First-principles data

crystal; symmetry; functional; result
Cl2SZn; R3, No. 146; HSE06; theoretical band gap 3.77 eV
Ca3CdO4; Cmmm, No. 65; r2SCAN; formation energy -2.74 eV/atom